First-principles data

[r2SCAN+rVV10] cubic ZnS(110) deposited on RbCl(110): work of separation = 0.315 J/m^2, shortest interatomic distance across the interface = 2.45 Å, interfacial dipole = 2.21 eV